Simulation summary

hydroxylated m-HfO2(-111) (2.3 terminal OH/nm², 2.3 bridging OH/nm²), reaction [C6H6N]* + Hf(NMe2)4 → NMe2* + [C6H6N]Hf(NMe2)3 (Hf(NMe2)4 = tetrakis(dimethylamido)hafnium) at a full inhibitor layer of aniline (bound by aniline + OH* → C6H6N* + H2O; 4.6 per nm²), 1.31 nm² surface unit cell, gas-phase pressure of 10 Pa | transition-state theory on optB88-vdW//r2SCAN+rVV10 (remark: not checked against measurements; from a constrained structure, not a true saddle; with estimated vibrations) | Arrhenius activation energy referenced to the adsorbed state at 250 °C: 7.94 eV | common logarithm of the forward reaction rate coefficient (per second, from the adsorbed state) at 250 °C: -70.0 | log10 of the reaction probability per impingement at T = 250 °C: -81.9
(111) face of TiN with a complete NH adlayer in the bulk-continuation nitrogen sites, reaction N-H* + MoOCl4 → N-MoCl4(OH)*, simulation cell cross-section 0.93 nm² | optB88-vdW//r2SCAN+rVV10 (remark: r2SCAN+rVV10 missed its lab check on barriers) | transition-state energy relative to the separated reactants: -1.09 eV
amorphous SiO2 with 4.1 OH per nm², reaction O-H* + NiCp2 → O-Ni(C5H5)* + CpH (NiCp2 = bis(cyclopentadienyl)nickel), 1.45 nm² cell | r2SCAN+rVV10 (remark: this method missed its lab check on barriers; one patch of a glass that a learned potential made; the reference surface relaxed to a lower form; the slab has a lower form) | transition-state energy relative to the separated reactants: 0.21 eV